Relaxed structures from a DFT study of these cases:
- an O vacancy with added S near the interface of amorphous HfO2 on amorphous In2O3
- an O vacancy near the interface of amorphous HfO2 on amorphous In2O3

They can include metastable forms and reference structures, such as a clean host or a free molecule. Learned potentials proposed many of the starting structures, and made any amorphous part.

A periodic cell (Hf40In52O157S, charge +3, net moment 1 μB), relaxed in r2SCAN:
250
Lattice="11 0 0 0 11 0 0 0 26.2338" pbc="T T T"
O 10.868 9.481 -0.001
Hf 7.721 8.121 0.236
O 9.528 7.16 0.298
O 5.816 9.449 0.278
O 10.961 4.532 0.374
Hf 5.638 5.431 0.367
In 1.806 5.629 0.487
O 3.922 6.381 0.511
O 1.013 0.82 0.596
In 9.8 0.214 0.677
O 7.688 0.884 0.758
O 2.661 3.639 1.014
O 2.737 9.639 1.14
In 4.269 8.252 1.332
In 5.686 0.32 1.408
In 0.679 2.883 1.446
O 3.726 1.237 1.596
O 6.525 7.142 1.636
O 8.649 9.374 1.659
In 10.729 8.293 1.869
O 9.835 1.959 1.973
In 7.857 2.855 2.047
O 1.489 7.142 2.03
O 5.544 4.604 2.169
In 2.065 0.134 2.467
O 6.029 1.999 2.655
In 4.139 3.052 2.666
O 0.848 4.656 2.904
O 0.179 10.12 3.056
O 8.11 4.696 3.188
O 5.606 10.161 3.267
O 1.245 1.886 3.359
O 4.293 7.437 3.359
In 7.517 9.239 3.354
In 6.25 6.09 3.507
In 10.057 5.377 3.602
In 2.342 6.381 3.722
O 9.976 7.485 3.729
In 10.159 1.417 4.035
O 8.144 2.012 4.1
O 3.393 4.499 4.12
O 7.103 7.661 4.549
O 2.632 10.522 4.532
In 6.275 0.944 4.602
O 4.223 2.002 4.634
In 1.492 3.558 4.629
In 4.239 9.026 4.81
O 7.926 10.493 4.946
O 10.319 3.408 4.957
In 0.743 9.529 5.002
O 2.246 7.989 5.186
In 8.012 3.757 5.268
O 6.21 5.157 5.49
O 1.135 5.566 5.502
O 9.109 5.534 5.645
In 8.902 7.555 5.646
O 10.616 0.401 5.788
In 4.674 3.722 5.763
In 3.127 0.871 6.124
O 5.054 10.729 6.138
O 6.547 2.514 6.193
O 1.714 2.599 6.491
O 10.473 8.784 6.509
O 4.631 7.963 6.648
In 10.641 4.695 6.821
In 8.901 10.367 6.768
In 2.368 6.71 6.882
O 3.856 5.194 7.097
In 5.679 6.266 7.345
O 7.825 8.427 7.265
O 4.101 2.358 7.472
In 0.186 1.536 7.578
O 1.835 10.951 7.649
O 9.678 3.051 7.762
In 5.732 9.467 7.788
In 5.943 1.557 7.946
O 7.356 0.025 8.121
O 1.25 5.062 8.197
In 2.713 3.638 8.345
O 9.515 5.872 8.33
O 1.609 7.68 8.52
O 10.033 10.957 8.547
In 0.496 9.402 8.564
O 6.94 5.2 8.774
In 8.105 7.27 9.046
O 5.978 7.761 9.037
O 4.68 0.002 9.056
O 1.391 2.197 9.355
In 8.824 4.041 9.443
In 0.21 6.375 9.498
In 2.679 0.478 9.617
O 10.008 8.216 9.723
O 6.428 2.392 9.793
O 3.958 4.575 9.803
In 8.493 0.244 10.007
In 5.865 4.332 10.414
O 1.376 10.086 10.429
O 9.29 2.131 10.628
O 10.451 4.761 10.637
O 6.736 10.156 10.818
O 3.698 7.823 10.911
In 5.491 0.851 10.981
In 2.918 5.851 10.989
In 0.331 2.833 11.12
In 5.735 8.282 11.094
O 7.79 7.429 11.201
O 3.557 1.353 11.361
O 7.68 4.424 11.445
O 1.097 6.881 11.454
O 1.913 4.141 11.781
In 9.696 8.333 11.771
In 2.083 8.78 11.852
O 9.149 10.375 11.869
O 5.54 6.059 12.049
O 6.826 1.268 12.492
In 8.329 2.713 12.53
O 0.93 1.53 12.802
In 0.261 5.406 12.824
In 7.704 6.037 12.828
In 2.988 2.581 13.008
O 10.242 3.634 13.041
S 4.311 6.039 13.119
O 0.271 8.989 13.142
O 4.751 3.769 13.158
O 5.962 8.801 13.153
In 7.351 10.38 13.214
O 9.606 6.825 13.26
In 10.508 10.934 13.37
O 3.272 9.245 13.482
O 9.282 1.502 14.056
O 7.356 3.458 14.327
O 1.664 3.864 14.345
O 8.926 9.407 14.541
O 3.739 1.185 14.599
O 6.687 6.022 14.62
Hf 0.171 2.569 14.65
O 0.796 6.368 14.68
Hf 4.705 8.348 14.724
In 2.356 10.589 14.767
Hf 5.593 4.19 14.986
Hf 10.55 8.012 15.077
O 6.964 0.335 15.165
O 0.534 0.487 15.19
Hf 2.356 5.407 15.608
O 1.318 8.855 15.589
Hf 8.068 2.124 15.727
O 9.77 3.523 15.763
O 6.418 8.5 15.778
O 3.708 3.921 15.932
O 3.459 7.123 15.938
O 3.982 9.793 16.024
Hf 5.02 0.682 16.197
O 9.221 6.459 16.191
O 6.005 2.568 16.351
Hf 7.226 6.814 16.536
Hf 8.145 9.98 16.471
O 9.238 0.724 16.635
O 1.017 2.398 16.631
O 5.828 5.298 16.794
O 10.07 9.156 16.834
Hf 9.45 4.707 17.328
Hf 2.341 8.506 17.28
Hf 0.183 0.756 17.445
O 1.756 5.017 17.378
O 6.323 10.713 17.487
O 3.72 1.147 17.634
O 8.132 3.174 17.58
Hf 2.665 3.044 17.718
O 7.876 8.327 17.788
O 1.573 10.338 17.833
Hf 6.366 3.954 18.142
O 0.795 7.448 18.053
O 7.75 5.596 18.313
O 4.489 3.421 18.581
O 10.68 4.454 18.801
Hf 10.017 8.586 18.846
O 8.582 10.318 18.808
O 1.57 1.618 18.975
O 10.142 1.553 19.053
O 3.268 9 19.067
Hf 6.643 9.647 19.128
O 5.891 7.806 19.336
Hf 2.998 0.088 19.395
Hf 1.271 5.821 19.399
O 3.208 6.257 19.546
O 2.191 3.863 19.625
O 9.085 7.227 19.938
O 5.006 10.629 19.955
Hf 0.285 2.909 20.156
O 6.184 4.462 20.157
O 10.588 9.909 20.241
Hf 7.186 6.41 20.28
Hf 8.989 0.576 20.433
Hf 4.073 7.68 20.481
O 7.242 1.786 20.591
Hf 4.154 3.627 20.563
O 0.52 7.429 20.573
O 3.744 1.658 20.763
O 7.258 10.221 21.047
O 0.349 4.894 21.177
O 2.005 10.701 21.199
O 8.495 5.105 21.297
O 9.623 2.46 21.364
O 5.5 6.683 21.502
Hf 5.679 0.741 21.563
Hf 0.89 9.074 21.736
Hf 7.497 3.472 21.859
Hf 9.945 6.504 21.856
O 1.151 2.437 21.977
O 3.241 4.688 21.986
O 7.827 7.549 22.031
O 2.809 8.053 22.007
O 5.415 2.815 22.181
O 9.359 0.094 22.378
O 10.042 8.499 22.634
O 4.284 10.917 22.746
Hf 2.5 1.034 22.833
Hf 8.08 9.534 22.895
Hf 1.362 4.41 23.017
O 6.478 4.788 23.186
O 0.719 6.452 23.153
Hf 10.249 1.746 23.318
Hf 6.465 6.812 23.405
O 6.815 0.322 23.512
O 8.246 2.803 23.569
Hf 4.471 4.373 23.641
O 6.169 8.842 23.623
O 0.832 0.567 23.82
O 3.013 2.797 23.817
O 1.185 9.02 23.817
O 9.291 6.246 23.912
O 4.552 6.421 23.938
O 10.798 3.619 23.984
Hf 2.633 7.294 23.989
O 2.511 5.202 24.519
Hf 5.028 10.282 24.552
Hf 10.482 7.855 24.697
O 8.585 8.975 24.799
O 3.134 0.402 24.877
O 3.535 8.882 24.945
O 9.357 1.1 25.05
Hf 7.421 1.745 25.116
In 9.388 4.665 25.282
O 6.901 6.543 25.415
O 4.981 3.853 25.535
O 5.473 1.102 25.587
O 1.284 7.343 25.592
Hf 1.771 10.07 25.568
In 3.518 2.22 25.884
O 7.784 3.617 26.219

A periodic cell (Hf40In52O157S, charge +4), relaxed in r2SCAN:
250
Lattice="11 0 0 0 11 0 0 0 26.2338" pbc="T T T"
Hf 7.73 8.107 0.245
O 9.542 7.16 0.302
O 5.807 9.425 0.299
O 10.958 4.527 0.383
Hf 5.692 5.396 0.368
In 1.821 5.607 0.471
O 3.956 6.332 0.494
O 1.011 0.825 0.586
In 9.795 0.207 0.677
O 7.687 0.881 0.757
O 2.664 3.625 1.01
O 2.714 9.652 1.126
In 4.202 8.226 1.261
In 5.686 0.302 1.413
In 0.68 2.874 1.436
O 3.733 1.229 1.594
O 6.584 7.08 1.616
O 8.657 9.374 1.66
In 10.76 8.288 1.855
O 9.839 1.951 1.971
In 7.862 2.847 2.044
O 1.539 7.151 2.001
O 5.565 4.578 2.172
In 2.067 0.139 2.459
O 6.037 1.985 2.654
In 4.147 3.047 2.66
O 0.873 4.671 2.901
O 0.193 10.117 3.055
O 8.133 4.691 3.178
O 4.311 7.445 3.311
O 5.622 10.176 3.304
O 1.25 1.886 3.356
In 7.537 9.257 3.36
In 6.264 6.096 3.48
In 10.073 5.373 3.585
In 2.362 6.377 3.703
O 10.038 7.483 3.731
In 10.169 1.409 4.033
O 8.158 2.01 4.095
O 3.403 4.507 4.116
O 7.14 7.657 4.531
O 2.652 10.52 4.532
In 6.293 0.96 4.597
O 4.223 2.017 4.629
In 1.505 3.558 4.618
In 4.253 9.037 4.755
O 10.335 3.403 4.954
In 0.761 9.513 4.991
O 7.95 10.499 4.957
In 8.029 3.769 5.242
O 2.267 7.976 5.171
O 6.218 5.17 5.447
O 1.148 5.555 5.518
O 9.128 5.534 5.644
In 8.94 7.554 5.624
O 10.64 0.391 5.787
In 4.685 3.74 5.752
In 3.142 0.879 6.115
O 6.562 2.548 6.175
O 5.094 10.808 6.174
O 1.722 2.607 6.492
O 10.508 8.774 6.522
O 4.669 8.024 6.593
In 10.658 4.685 6.816
In 8.932 10.354 6.767
In 2.366 6.708 6.876
O 3.889 5.232 7.095
In 5.719 6.331 7.23
O 7.84 8.409 7.24
O 4.12 2.37 7.456
In 0.205 1.526 7.569
O 1.862 10.958 7.657
O 9.711 3.047 7.774
In 5.758 9.493 7.755
In 5.961 1.543 7.893
O 7.385 0.018 8.126
O 1.269 5.073 8.227
In 2.711 3.624 8.303
O 9.523 5.86 8.333
O 1.642 7.676 8.543
In 0.532 9.407 8.572
O 10.062 10.951 8.551
O 6.968 5.266 8.663
In 8.104 7.272 9.028
O 5.978 7.806 9.012
O 4.697 0.03 9.084
O 1.393 2.196 9.361
In 8.855 4.033 9.442
In 0.186 6.399 9.485
In 2.697 0.5 9.624
O 6.473 2.437 9.719
O 9.998 8.229 9.733
O 3.942 4.497 9.803
In 8.527 0.252 9.996
In 5.907 4.402 10.238
O 1.428 10.08 10.437
O 9.277 2.145 10.636
O 10.475 4.765 10.648
In 2.837 5.823 10.843
In 5.517 0.936 10.94
O 6.752 10.229 10.851
O 3.747 7.787 10.97
In 5.756 8.364 11.043
In 0.318 2.818 11.118
O 7.749 7.422 11.195
O 3.586 1.45 11.365
O 7.663 4.465 11.419
O 1.094 6.873 11.439
O 1.922 4.117 11.823
In 9.64 8.329 11.783
In 2.091 8.759 11.866
O 9.142 10.386 11.872
O 5.511 5.89 12.015
O 6.763 1.358 12.52
In 8.304 2.767 12.531
O 0.876 1.488 12.79
In 0.202 5.409 12.796
In 7.593 6.066 12.885
S 4.227 6.162 12.907
In 2.838 2.49 13.025
O 10.237 3.616 13.042
O 6.02 8.774 13.127
O 0.253 8.944 13.134
In 7.329 10.441 13.194
O 9.534 6.806 13.273
In 10.472 10.892 13.415
O 3.308 9.213 13.482
O 4.1 4.85 13.814
O 9.226 1.506 14.042
O 7.22 3.548 14.323
O 1.651 3.74 14.389
O 8.949 9.436 14.53
O 3.742 1.202 14.557
Hf 0.11 2.53 14.686
O 6.431 6.163 14.665
O 0.783 6.305 14.669
Hf 4.786 8.285 14.7
In 2.376 10.546 14.771
Hf 10.546 7.994 15.075
O 6.948 0.341 15.155
O 0.549 0.463 15.188
Hf 5.547 4.249 15.23
Hf 2.378 5.334 15.545
O 1.328 8.806 15.566
Hf 8.038 2.136 15.715
O 9.706 3.547 15.721
O 6.47 8.547 15.798
O 3.503 7.054 15.873
O 3.693 3.79 16.049
O 4.008 9.764 15.998
Hf 5.016 0.651 16.213
O 9.151 6.449 16.173
O 6.023 2.535 16.421
Hf 8.149 9.985 16.471
O 9.23 0.748 16.607
Hf 7.212 6.842 16.615
O 0.949 2.385 16.675
O 10.069 9.145 16.823
O 5.861 5.248 16.919
Hf 9.444 4.698 17.333
Hf 2.352 8.464 17.261
O 1.787 5.008 17.35
Hf 0.166 0.725 17.477
O 6.327 10.719 17.495
O 3.701 1.111 17.629
O 8.167 3.143 17.6
Hf 2.653 3.016 17.738
O 7.898 8.329 17.808
O 1.571 10.296 17.814
O 0.791 7.426 18.025
Hf 6.423 3.867 18.272
O 7.779 5.562 18.358
O 4.512 3.37 18.617
O 10.694 4.443 18.783
O 8.59 10.327 18.795
Hf 10.041 8.576 18.858
O 1.558 1.574 18.998
O 3.279 8.981 19.036
O 10.128 1.553 19.058
Hf 6.649 9.644 19.136
O 5.903 7.788 19.302
Hf 2.992 0.057 19.398
Hf 1.28 5.803 19.375
O 3.211 6.252 19.524
O 2.192 3.843 19.631
O 9.075 7.247 19.952
O 5.005 10.602 19.965
Hf 0.279 2.898 20.163
O 6.18 4.458 20.216
O 10.598 9.915 20.234
Hf 7.191 6.417 20.311
Hf 8.982 0.576 20.437
O 0.514 7.427 20.535
Hf 4.072 7.676 20.463
O 7.228 1.802 20.56
Hf 4.143 3.594 20.585
O 3.735 1.629 20.783
O 7.268 10.222 21.045
O 0.35 4.883 21.165
O 2.009 10.678 21.202
O 8.505 5.096 21.298
O 9.614 2.454 21.372
O 5.5 6.711 21.496
Hf 5.682 0.729 21.575
Hf 0.895 9.056 21.731
Hf 7.499 3.471 21.877
Hf 9.956 6.492 21.855
O 1.147 2.423 21.975
O 3.244 4.69 21.984
O 7.83 7.538 22.049
O 2.809 8.046 21.989
O 5.416 2.794 22.198
O 9.363 0.089 22.379
O 10.047 8.489 22.627
O 4.288 10.896 22.748
Hf 2.507 1.023 22.828
Hf 8.092 9.527 22.903
Hf 1.368 4.4 23.009
O 0.745 6.452 23.12
O 6.47 4.797 23.173
Hf 10.253 1.738 23.326
Hf 6.446 6.822 23.412
O 6.819 0.33 23.505
O 8.254 2.819 23.59
Hf 4.468 4.369 23.646
O 6.175 8.851 23.627
O 0.837 0.559 23.827
O 3.011 2.791 23.808
O 1.191 9.014 23.812
O 9.329 6.231 23.913
O 4.539 6.422 23.923
O 10.811 3.61 23.987
Hf 2.627 7.287 23.978
O 2.512 5.191 24.516
Hf 5.026 10.274 24.558
Hf 10.485 7.848 24.697
O 8.593 8.967 24.798
O 3.141 0.402 24.868
O 3.532 8.87 24.962
O 9.352 1.095 25.051
Hf 7.415 1.742 25.119
In 9.393 4.649 25.279
O 6.915 6.539 25.397
O 4.995 3.831 25.527
Hf 1.758 10.089 25.55
O 5.476 1.081 25.592
O 1.281 7.318 25.581
In 3.525 2.213 25.88
O 7.766 3.632 26.227
O 10.87 9.48 26.228

A periodic cell (Hf40In52O157S, charge +2), relaxed in r2SCAN:
250
Lattice="11 0 0 0 11 0 0 0 26.2338" pbc="T T T"
O 10.866 9.477 -0.003
Hf 7.712 8.125 0.225
O 9.52 7.152 0.283
O 5.824 9.455 0.258
O 10.97 4.529 0.366
Hf 5.617 5.445 0.37
In 1.806 5.638 0.481
O 3.913 6.409 0.516
O 1.011 0.813 0.604
In 9.804 0.216 0.677
O 7.689 0.885 0.757
O 2.659 3.645 1.016
O 2.753 9.627 1.145
In 5.686 0.323 1.404
In 4.309 8.263 1.381
In 0.678 2.886 1.459
O 3.72 1.236 1.596
O 6.506 7.164 1.651
O 8.644 9.367 1.651
In 10.709 8.284 1.874
O 9.829 1.962 1.978
O 1.463 7.126 2.038
In 7.851 2.856 2.056
O 5.529 4.611 2.17
In 2.063 0.123 2.475
O 6.023 1.997 2.659
In 4.132 3.045 2.676
O 0.828 4.642 2.919
O 0.175 10.105 3.051
O 8.092 4.692 3.202
O 5.594 10.133 3.229
In 7.506 9.213 3.345
O 1.238 1.879 3.363
O 4.281 7.411 3.387
In 6.236 6.072 3.539
In 10.042 5.371 3.631
In 2.32 6.364 3.731
O 9.93 7.48 3.726
In 10.145 1.422 4.042
O 8.128 2.012 4.111
O 3.381 4.479 4.127
O 2.618 10.509 4.535
In 6.263 0.919 4.613
O 4.223 1.976 4.643
O 7.073 7.658 4.565
In 1.477 3.547 4.651
In 4.223 8.983 4.857
O 7.913 10.479 4.931
O 10.302 3.406 4.97
In 0.729 9.531 5.008
O 2.228 7.981 5.187
In 7.991 3.746 5.3
O 6.199 5.131 5.532
O 1.123 5.562 5.505
O 9.095 5.532 5.657
In 8.867 7.551 5.67
O 10.598 0.402 5.79
In 4.665 3.695 5.777
In 3.117 0.851 6.135
O 5.028 10.656 6.114
O 6.531 2.479 6.215
O 1.708 2.574 6.494
O 10.45 8.784 6.498
O 4.599 7.884 6.702
In 10.625 4.693 6.844
In 8.88 10.376 6.769
In 2.377 6.704 6.889
O 3.82 5.144 7.105
O 7.824 8.45 7.293
O 4.081 2.338 7.493
In 5.624 6.171 7.508
In 0.171 1.541 7.591
O 1.811 10.935 7.644
O 9.651 3.051 7.773
In 5.729 9.437 7.806
In 5.928 1.575 8.005
O 7.339 0.045 8.103
O 1.243 5.043 8.194
O 9.506 5.867 8.339
In 2.733 3.65 8.408
O 1.589 7.676 8.504
O 10.016 10.955 8.549
In 0.469 9.39 8.56
O 6.896 5.146 8.921
O 4.665 10.968 9.034
In 8.1 7.249 9.064
O 5.983 7.731 9.056
O 1.398 2.193 9.361
In 8.757 4.051 9.462
In 0.233 6.353 9.513
In 2.67 0.45 9.603
O 10.017 8.191 9.719
O 4.003 4.646 9.814
O 6.388 2.339 9.874
In 8.468 0.249 10.014
O 1.344 10.082 10.426
O 9.304 2.127 10.619
O 10.44 4.759 10.638
O 6.749 10.096 10.738
In 5.748 4.156 10.768
O 3.7 7.869 10.883
In 5.479 0.747 11.018
In 0.342 2.858 11.113
In 3.02 5.889 11.107
In 5.748 8.235 11.122
O 7.82 7.434 11.218
O 3.549 1.288 11.348
O 7.698 4.395 11.482
O 1.131 6.877 11.464
O 1.967 4.153 11.768
In 9.741 8.331 11.762
In 2.094 8.799 11.852
O 9.171 10.361 11.861
O 5.494 6.107 12.133
O 6.913 1.183 12.435
In 8.361 2.679 12.527
O 0.957 1.551 12.792
In 0.312 5.409 12.844
In 7.776 6.025 12.793
O 4.941 3.54 12.926
In 3.055 2.591 12.979
O 10.264 3.644 13.034
O 5.949 8.884 13.144
O 0.289 9.006 13.145
In 7.415 10.357 13.248
O 9.663 6.835 13.256
In 10.556 10.961 13.319
S 4.329 6.228 13.356
O 3.268 9.359 13.459
O 9.31 1.491 14.055
O 7.381 3.418 14.297
O 1.669 3.885 14.322
O 3.749 1.212 14.608
Hf 0.184 2.587 14.64
O 6.843 5.957 14.589
O 8.928 9.382 14.564
O 0.832 6.384 14.696
Hf 4.684 8.442 14.697
Hf 5.576 4.187 14.787
In 2.349 10.64 14.783
Hf 10.567 8.015 15.081
O 6.971 0.343 15.171
O 0.522 0.504 15.185
Hf 2.427 5.423 15.571
O 1.316 8.886 15.586
Hf 8.064 2.14 15.722
O 9.777 3.538 15.756
O 3.739 3.899 15.833
O 6.405 8.5 15.752
O 3.453 7.184 15.95
O 3.948 9.842 16.058
Hf 5.026 0.72 16.195
O 9.265 6.49 16.2
O 6 2.591 16.311
Hf 7.227 6.817 16.467
Hf 8.151 9.992 16.476
O 9.232 0.738 16.643
O 1.014 2.406 16.622
O 5.806 5.33 16.686
O 10.09 9.2 16.85
Hf 9.446 4.728 17.309
Hf 2.353 8.525 17.261
Hf 0.174 0.758 17.432
O 1.832 5.03 17.357
O 6.32 10.72 17.486
O 3.733 1.174 17.647
O 8.114 3.204 17.561
Hf 2.654 3.051 17.701
O 7.875 8.335 17.767
O 1.581 10.362 17.833
Hf 6.323 4.001 18.038
O 0.803 7.456 18.046
O 7.721 5.622 18.262
O 4.466 3.475 18.547
O 10.698 4.466 18.768
Hf 10.019 8.588 18.833
O 8.579 10.321 18.812
O 1.566 1.634 18.965
O 10.141 1.559 19.05
O 3.256 9.001 19.075
Hf 6.643 9.649 19.117
O 5.888 7.813 19.336
Hf 2.996 0.099 19.381
Hf 1.28 5.831 19.375
O 2.185 3.87 19.618
O 3.219 6.248 19.568
O 9.089 7.211 19.916
O 5.001 10.625 19.952
Hf 0.285 2.921 20.143
O 6.189 4.462 20.108
Hf 7.183 6.401 20.244
O 10.589 9.909 20.235
Hf 8.989 0.581 20.428
Hf 4.16 3.653 20.536
Hf 4.078 7.688 20.48
O 7.246 1.78 20.6
O 0.525 7.433 20.568
O 3.759 1.677 20.732
O 7.251 10.224 21.044
O 0.343 4.903 21.163
O 2.004 10.716 21.197
O 8.487 5.111 21.287
O 9.623 2.47 21.357
Hf 5.669 0.75 21.545
O 5.506 6.668 21.492
Hf 0.891 9.082 21.726
Hf 7.493 3.474 21.843
Hf 9.94 6.512 21.839
O 1.15 2.449 21.97
O 3.238 4.684 21.981
O 7.827 7.557 22.012
O 2.811 8.061 22.007
O 5.413 2.831 22.163
O 9.357 0.1 22.374
O 10.041 8.505 22.625
O 4.281 10.939 22.746
Hf 2.491 1.043 22.834
Hf 8.073 9.538 22.883
Hf 1.357 4.421 23.005
O 6.481 4.785 23.188
O 0.711 6.458 23.15
Hf 10.243 1.757 23.311
Hf 6.474 6.808 23.39
O 6.814 0.318 23.517
O 8.237 2.794 23.553
Hf 4.471 4.375 23.63
O 6.163 8.839 23.611
O 0.826 0.58 23.816
O 3.015 2.799 23.82
O 1.181 9.029 23.812
O 9.278 6.253 23.901
O 4.554 6.422 23.927
O 10.789 3.633 23.973
Hf 2.636 7.3 23.982
O 2.508 5.209 24.512
Hf 5.03 10.287 24.545
Hf 10.48 7.862 24.686
O 8.581 8.977 24.791
O 3.127 0.402 24.884
O 3.536 8.888 24.926
O 9.36 1.108 25.049
Hf 7.424 1.748 25.113
In 9.389 4.683 25.287
O 6.887 6.546 25.417
O 4.972 3.868 25.535
O 5.471 1.112 25.586
O 1.286 7.355 25.587
Hf 1.779 10.056 25.578
In 3.516 2.223 25.886
O 7.794 3.614 26.218

A periodic cell (Hf40In52O157S, charge +4), relaxed in r2SCAN:
250
Lattice="11 0 0 0 11 0 0 0 26.2338" pbc="T T T"
O 7.739 3.662 0.002
Hf 7.731 8.098 0.239
O 9.547 7.153 0.292
O 5.808 9.411 0.312
O 10.961 4.503 0.367
Hf 5.74 5.354 0.362
In 1.828 5.576 0.427
O 3.984 6.281 0.472
O 1.003 0.813 0.59
In 9.783 0.201 0.664
O 7.676 0.885 0.75
O 2.662 3.603 1.012
O 2.69 9.637 1.127
In 4.165 8.198 1.174
In 5.684 0.285 1.425
In 0.669 2.858 1.445
O 3.73 1.21 1.603
O 6.635 7.025 1.596
O 8.664 9.37 1.659
In 10.767 8.272 1.848
O 9.832 1.921 1.983
In 7.86 2.828 2.04
O 1.535 7.109 1.968
O 5.566 4.556 2.177
In 2.066 0.123 2.466
O 6.031 1.968 2.662
In 4.145 3.034 2.669
O 0.862 4.618 2.895
O 0.221 10.073 3.075
O 8.15 4.676 3.168
O 4.319 7.432 3.247
O 5.653 10.178 3.345
O 1.23 1.846 3.37
In 7.574 9.26 3.379
In 6.272 6.099 3.458
In 10.092 5.358 3.612
In 2.379 6.342 3.65
O 10.071 7.472 3.747
In 10.149 1.363 4.051
O 8.147 1.988 4.094
O 3.374 4.5 4.126
O 7.184 7.638 4.521
In 6.298 0.965 4.615
O 4.2 2.034 4.642
In 1.489 3.515 4.625
O 2.695 10.492 4.555
In 4.271 9.004 4.696
O 10.311 3.355 4.97
In 0.805 9.486 5.008
O 8.017 10.489 4.971
In 7.99 3.774 5.202
O 2.298 7.913 5.156
O 6.179 5.183 5.409
O 1.034 5.521 5.463
In 8.984 7.541 5.629
O 9.098 5.513 5.651
O 10.675 0.336 5.796
In 4.652 3.758 5.777
In 3.167 0.879 6.142
O 6.547 2.591 6.164
O 5.162 10.947 6.247
O 1.721 2.573 6.504
O 4.797 8.131 6.529
O 10.631 8.692 6.585
In 10.589 4.593 6.816
In 2.241 6.61 6.807
In 8.976 10.325 6.795
O 3.866 5.3 7.083
In 5.714 6.379 7.161
O 7.912 8.409 7.251
O 4.116 2.442 7.499
In 0.234 1.469 7.59
O 1.907 10.885 7.67
O 9.702 2.96 7.819
In 5.801 9.548 7.766
In 5.969 1.567 7.876
O 7.433 0.056 8.125
O 1.215 5.037 8.167
In 2.683 3.617 8.404
O 9.489 5.78 8.35
O 6.906 5.314 8.622
O 1.831 7.546 8.645
In 0.592 9.32 8.594
O 10.112 10.883 8.566
In 8.096 7.23 9.014
O 5.971 7.846 9.013
O 4.737 0.069 9.083
O 1.403 2.137 9.36
In 8.801 3.964 9.461
In 0.149 6.279 9.53
In 2.728 0.443 9.647
O 6.448 2.541 9.689
O 10.065 8.15 9.708
O 3.86 4.715 9.804
In 8.584 0.236 9.995
In 5.841 4.494 10.222
In 3.021 6.499 10.229
O 1.401 10.06 10.439
O 9.27 2.125 10.661
O 10.437 4.704 10.668
O 6.81 10.318 10.836
In 5.549 1.007 10.926
O 3.806 8.239 10.915
In 0.319 2.761 11.133
In 5.859 8.464 11.052
O 7.788 7.452 11.164
O 3.6 1.426 11.356
O 7.617 4.486 11.399
O 1.226 6.879 11.37
O 1.897 3.997 11.792
In 9.682 8.319 11.764
O 5.489 6.041 11.917
O 9.177 10.37 11.878
In 2.051 8.833 11.969
O 6.76 1.418 12.532
In 8.313 2.816 12.546
In 0.384 5.353 12.736
O 0.863 1.442 12.834
S 4.158 6.242 12.784
In 7.621 6.084 12.859
In 2.825 2.513 12.999
O 10.235 3.641 13.063
O 6.04 8.861 13.129
O 9.579 6.789 13.23
O 0.245 8.946 13.155
In 7.355 10.509 13.202
O 3.298 9.268 13.535
In 10.451 10.891 13.466
O 4.076 4.929 13.711
O 9.203 1.52 14.049
O 7.223 3.603 14.316
O 1.624 3.784 14.401
O 8.952 9.457 14.537
O 3.731 1.246 14.56
O 6.415 6.221 14.609
O 0.815 6.344 14.62
Hf 0.099 2.556 14.685
Hf 4.791 8.31 14.673
In 2.369 10.602 14.827
Hf 10.55 7.983 15.064
O 6.942 0.373 15.16
O 0.524 0.48 15.233
Hf 5.525 4.308 15.159
Hf 2.383 5.375 15.53
O 1.317 8.825 15.569
Hf 8.023 2.168 15.72
O 9.689 3.562 15.732
O 6.468 8.581 15.791
O 3.511 7.09 15.871
O 3.694 3.836 16.005
O 4.014 9.793 16.012
Hf 5.017 0.682 16.205
O 9.159 6.471 16.151
O 6.006 2.585 16.39
Hf 8.149 10.01 16.473
O 9.211 0.778 16.618
Hf 7.214 6.876 16.578
O 0.936 2.415 16.678
O 10.067 9.169 16.827
O 5.855 5.294 16.858
Hf 2.361 8.484 17.247
Hf 9.43 4.719 17.33
O 1.789 5.038 17.337
Hf 0.158 0.742 17.472
O 6.329 10.756 17.498
O 3.698 1.146 17.621
O 8.146 3.169 17.609
Hf 2.641 3.044 17.716
O 7.889 8.346 17.799
O 1.584 10.325 17.796
O 0.793 7.447 18.018
Hf 6.394 3.915 18.221
O 7.756 5.599 18.329
O 4.492 3.413 18.592
O 10.686 4.463 18.773
Hf 10.039 8.591 18.849
O 8.586 10.338 18.799
O 1.551 1.594 18.99
O 3.267 8.997 19.037
O 10.118 1.571 19.06
Hf 6.643 9.663 19.13
O 5.896 7.811 19.3
Hf 2.987 0.078 19.384
Hf 1.277 5.821 19.36
O 3.21 6.26 19.522
O 2.182 3.859 19.615
O 9.076 7.253 19.941
O 4.998 10.621 19.956
Hf 0.272 2.914 20.153
O 6.18 4.465 20.188
O 10.601 9.928 20.226
Hf 7.188 6.429 20.291
Hf 8.976 0.589 20.436
O 0.513 7.439 20.53
Hf 4.069 7.691 20.453
O 7.227 1.803 20.575
Hf 4.14 3.614 20.566
O 3.736 1.648 20.768
O 7.256 10.231 21.046
O 0.343 4.895 21.156
O 2.008 10.695 21.195
O 8.497 5.109 21.285
O 9.608 2.469 21.374
O 5.498 6.713 21.479
Hf 5.671 0.743 21.564
Hf 0.893 9.069 21.72
Hf 9.952 6.503 21.841
Hf 7.495 3.483 21.867
O 1.142 2.432 21.966
O 3.236 4.69 21.974
O 7.826 7.549 22.04
O 2.809 8.063 21.983
O 5.41 2.81 22.186
O 9.357 0.098 22.378
O 10.047 8.498 22.62
O 4.284 10.908 22.747
Hf 2.496 1.032 22.823
Hf 8.089 9.532 22.898
Hf 1.36 4.405 22.993
O 0.747 6.462 23.108
O 6.465 4.805 23.165
Hf 10.244 1.751 23.321
Hf 6.431 6.83 23.393
O 6.812 0.341 23.515
O 8.241 2.833 23.589
Hf 4.464 4.37 23.634
O 6.17 8.86 23.622
O 0.827 0.572 23.826
O 3.01 2.791 23.804
O 1.194 9.025 23.807
O 9.334 6.235 23.904
O 4.524 6.428 23.893
O 10.803 3.622 23.974
Hf 2.622 7.292 23.962
O 2.507 5.191 24.504
Hf 5.022 10.282 24.55
Hf 10.486 7.849 24.686
O 8.593 8.969 24.792
O 3.134 0.398 24.865
O 3.536 8.86 24.983
O 9.34 1.115 25.052
Hf 7.398 1.747 25.109
In 9.388 4.656 25.275
O 6.907 6.546 25.375
O 5.003 3.81 25.507
Hf 1.746 10.094 25.549
O 5.468 1.07 25.603
O 1.282 7.315 25.57
In 3.527 2.205 25.879
O 10.863 9.475 26.225
